First-principles data

diamond cubic Si, platinum–gallium defect pair (Pt_Si–Ga_Si), charge 0, spin 1/2, about Cs symmetry, nucleus: Si with 3 Si at 2.34 to 2.36 Å and 1 Pt at 2.35 Å, 2.35 Å from the atom with the most spin by r2SCAN on HSE06 geometries (remark: the isotropic part lacks core polarization) => isotropic ²⁹Si hyperfine coupling a -80.4 MHz, axial ²⁹Si hyperfine coupling b (A∥ = a + 2b) -24.2 MHz